Computed values

Crystal & Space group & System & Functional & Result \\
\hline
YCoC & P4_2/mmc, #131 & - & r2SCAN+rVV10, from the optical spectrum & intraband plasma frequency 2.33 eV \\
KNa2CuO2 & I4mm & - & r2SCAN+rVV10 & volume per atom 16.5 Å³/atom \\
RhPdSi & P-62m, #189 & - & r2SCAN, from the optical spectrum & intraband plasma frequency 4.29 eV \\
ThMn3Al2 & Cmmm, #65 & - & DFT (r2SCAN) & formation enthalpy -0.29 eV atom⁻¹ \\
ZnAl & P4/nmm, #129 & - & a learned potential & minimum MLIP antisite pair formation energy (cells relaxed with the MLIP, not with DFT) 0.08 eV; ΔE of the lowest-energy other atomic arrangement vs. the reference crystal by machine-learning force field (minimal cells, or any cell if clearly more stable than the reference, MLFF-relaxed and not DFT-relaxed) 1 meV atom⁻¹ \\
NbW3 & Fm-3m & temperature: 1600 & PET-MAD, by classical dynamics at 300 K & linear CTE at 300 K (MD, universal potential) 6.1 ×10⁻⁶ K⁻¹ \\
β-PtO2 & Pnnm & temperature: 600 & a constant relaxation time in r2SCAN & S (undoped, T = 600 K) 44 μV/K \\
Cd2GeSe4 & I-4, #82 & - & DFT (r2SCAN) & electronic dielectric permittivity εel (r2SCAN meta-GGA) 7.09 \\